Computed values

crystal, space group, method, energy of formation [eV per atom]
Sr2La2CoFeO8, Cmmm, r2SCAN meta-GGA, -2.8
LaTa(PO4)2(SO4), Cc, HSE06 hybrid DFT, -2.5